formula & space group & case & theory & remark & result \\
\hline
tetragonal RuAgCo$_2$Al$_4$ & I4/mmm & - & HSE06 & - & DOS near E$_F$ (about ±0.2 eV) 0.182 states/eV per atom; G$_{VRH}$ 108.7 GPa; E$_{VRH}$ 271.7 GPa; elastic stiffness constant C$_{11}$ 321.8 GPa; elastic stiffness constant C$_{12}$ 109.7 GPa; elastic stiffness constant C$_{13}$ 126.9 GPa \\
monoclinic C$_{10}$H$_2$Br$_2$O$_2$S$_2$ & C2/c & - & DD-r2SCANH & - & computed lowest direct bandgap 2.362 eV \\
triclinic Sn$_2$BiSbTe$_5$ & P1 & P1 atomic arrangement with 67% mixed pairs & LAK & doubtful: it includes the strain energy of another functional's geometry & energy relative to the Cm ordering 4.797 meV per atom \\
hexagonal Mn$_4$ZnGaC$_2$ & P$\bar{6}$m2 & - & LDA & - & DOS near E$_F$ (about ±0.2 eV) 0.650 states/eV per atom; spin polarisation in the vicinity of the Fermi level -20.50 %; highest spin moment of any atom 1.987 μB \\
trigonal Fe$_3$Cu$_2$ & P$\bar{3}$m1 & - & PBEsol+DMFT & - & computed E$_g$ 0.00 eV \\
monoclinic Ti$_2$Si$_2$O$_7$ & C2/m & under uniaxial strain of +1.5% in the [010] direction & MS-B86bl & - & DOS near E$_F$ (about ±0.4 eV) 0.347 states/eV per atom; spin polarisation in the vicinity of the Fermi level 99.89 %; highest spin moment of any atom 0.912 μB \\
AgBiTe2 & R3m & - & PET-OMAD-S (machine-learned potential) & - & ΔH$_f$ 0.04 eV/atom \\
Mn2Co21B6 & Fm-3m & -1.5% biaxial strain in the (001) plane & PBEsol & - & DOS near E$_F$ (about ±0.4 eV) 1.210 states/eV per atom; spin polarisation in the vicinity of the Fermi level -16.59 %; highest spin moment of any atom 2.212 μB; strain energy E$_s$ 5.571 meV per atom; mean in-plane stress (negative in compression) -6.674 GPa \\
rhombohedral MgIn$_2$S$_4$ & R$\bar{3}$m & - & vdW-DF3-opt2 & - & ΔH$_f$ -0.94 eV/atom \\
rhombohedral COS & R3m & at 1 gigapascals & HSE06+D3 & - & computed lowest direct bandgap 6.201 eV \\
tetragonal CaBi$_2$S$_4$ & I422 & - & PBEsol & - & V/N 24.7 Å3/atom \\
La9Co2Sn3 & P-3m1 & - & PET-OMat-S (machine-learned potential) & - & elastic stiffness constant C$_{44}$ 18.50 GPa; Poisson's ratio (Hill) 0.280; v$_L$ (polycrystal) 3.149 km/s; shear sound speed (polycrystalline) 1.742 km/s; Debye temperature Θ$_D$ from the average sound velocity 184.3 K \\